Computed values

GaNi₂O₄ (space group Fd3̄m) | r²SCAN | density 6.07 g/cm³ | energy above competing phases 15 meV/atom | cohesive energy 4.84 eV/atom | states at Fermi level 0.45 per eV per atom
In₂HgCa (space group I4/mmm) | r²SCAN | density 7.74 g/cm³ | energy above competing phases 36 meV/atom | cohesive energy 2.25 eV/atom | states at Fermi level 0.42 per eV per atom
Pd₇Mo (space group P4/mmm) | r²SCAN | density 11.75 g/cm³ | cohesive energy 4.37 eV/atom | states at Fermi level 0.625 per eV per atom
rhombohedral PbNb2O6 (space group R3m) | r2SCAN+rVV10 | density 6.71 g/cm³ | energy above competing phases 12 meV/atom | cohesive energy 6.39 eV/atom [observed: density 6.48 g/cm³ (changbaiite)]
GaAgCa (space group Pnma) | r²SCAN | density 5.51 g/cm³ | energy above competing phases 37 meV/atom | cohesive energy 3.03 eV/atom | states at Fermi level 0.44 per eV per atom
Al₂Ca₃Sb₄ (space group Pnnm) | r²SCAN | density 4.16 g/cm³ | energy above competing phases 6 meV/atom | cohesive energy 3.47 eV/atom
Al₄GdNd₃O₁₂ (space group Pm) | r²SCAN | density 7.00 g/cm³ | energy above competing phases 5 meV/atom
Ba3PtSb2 (space group Pnma) | r²SCAN | density 6.48 g/cm³ | energy above competing phases 14 meV/atom | cohesive energy 4.00 eV/atom
Cu3InO6 (space group Cmmm) | r²SCAN | density 6.43 g/cm³ | energy above competing phases 40 meV/atom | cohesive energy 4.00 eV/atom
Mg3CdO4 (space group Pmn21) | r²SCAN | density 4.04 g/cm³ | energy above competing phases 106 meV/atom | cohesive energy 4.63 eV/atom
Ta₂Te₃ (space group C2/m) | rev-vdW-DF2 | density 9.43 g/cm³ | energy above competing phases -9 meV/atom | states at Fermi level 0.48 per eV per atom
Ba3Ga3NbSi2O14 (space group P321) | r²SCAN | density 5.03 g/cm³ | energy above competing phases -14 meV/atom | cohesive energy 5.93 eV/atom
SmZnPO (space group R-3m) | r²SCAN | density 6.34 g/cm³ | energy above competing phases -79 meV/atom
ordered Cd₀.₈Zn₀.₂S (space group Cmc2₁) | r²SCAN | density 4.66 g/cm³ | energy above competing phases 5 meV/atom | cohesive energy 2.89 eV/atom
La₅SbTe₄ (space group I4/m) | r2SCAN+rVV10 | density 6.49 g/cm³ | energy above competing phases 1 meV/atom | cohesive energy 5.19 eV/atom | states at Fermi level 0.59 per eV per atom
SbF3 (space group Ama2) | optB86b-vdW | density 4.64 g/cm³ | energy above competing phases -102 meV/atom [observed: density 4.38 g/cm³]
Y2NiGe6 (space group Cmce) | r²SCAN | density 6.56 g/cm³ | energy above competing phases -19 meV/atom | cohesive energy 4.60 eV/atom | states at Fermi level 0.22 per eV per atom
Mg2SnSe4 (space group Pnma) | r2SCAN+rVV10 | density 4.59 g/cm³ | energy above competing phases 11 meV/atom | cohesive energy 3.58 eV/atom
Te2SO7 (space group Pmn21) | r2SCAN+rVV10 | density 4.66 g/cm³ | energy above competing phases -46 meV/atom | cohesive energy 4.04 eV/atom [observed: density 4.61 g/cm³ (calculated from X-ray cell)]
AgHoS₂ (space group P4₃2₁2) | r2SCANh | density 6.27 g/cm³ | energy above competing phases -17 meV/atom
patronite vanadium tetrasulphide | r2SCAN+rVV10 | density 2.83 g/cm³ | energy above competing phases -28 meV/atom | cohesive energy 4.11 eV/atom [observed: density 2.834 g/cm³ (patronite, calculated from cell, X-ray)]
germanium(II) selenide (space group R3m) | r²SCAN | density 5.28 g/cm³ | energy above competing phases 68 meV/atom | cohesive energy 3.37 eV/atom [observed: GeSe (Pnma): cohesive energy 642 kJ/mol (heats of formation); GeSe (orthorhombic, Pnma): density 5.6 g/cm³ (298 K)]
Cd2ScSbO6 (space group P21/c) | r²SCAN | density 6.79 g/cm³ | energy above competing phases -20 meV/atom | cohesive energy 4.66 eV/atom
AlZn₂Sc₃ (space group Cmmm) | r²SCAN | density 4.31 g/cm³ | energy above competing phases 0 meV/atom | states at Fermi level 0.78 per eV per atom
La₄P₂Cl₃ (space group P3̄m1) | vdW-DF-cx | density 4.87 g/cm³ | energy above competing phases 4 meV/atom | states at Fermi level 0.45 per eV per atom
gallium monosulfide (space group R3̄m) | r2SCAN+rVV10 | density 3.92 g/cm³ | energy above competing phases 6 meV/atom | cohesive energy 3.81 eV/atom [observed: GaS (hexagonal (lamellar), P63/mmc): density 3.86 g/cm³]
γ-Fe2SiO4 (space group Fd-3m) | r2SCAN+U | density 4.82 g/cm³ | energy above competing phases 16 meV/atom [observed: density 4.848 g/cm³ (γ, 298 K)]
dolomite CaMg(CO3)2 (space group R-3) | r²SCAN | density 2.88 g/cm³ | energy above competing phases -6 meV/atom | cohesive energy 5.93 eV/atom [observed: density 2.87 g/cm³ (dolomite, from specific gravity)]
ZrMoN2 (space group P63/mmc) | r²SCAN | density 8.20 g/cm³ | energy above competing phases 343 meV/atom | cohesive energy 6.16 eV/atom | states at Fermi level 0.26 per eV per atom
molybdenum triboride (space group R3̄m) | r²SCAN | density 5.83 g/cm³ | energy above competing phases -1 meV/atom | cohesive energy 6.37 eV/atom | states at Fermi level 0.11 per eV per atom
Zn₂Si₂SbAs₃ (space group C2) | r²SCAN | density 4.84 g/cm³ | energy above competing phases 32 meV/atom | cohesive energy 3.12 eV/atom
FeMgBr₄ (space group R3̄m) | r2SCAN+U | density 4.02 g/cm³ | energy above competing phases 1 meV/atom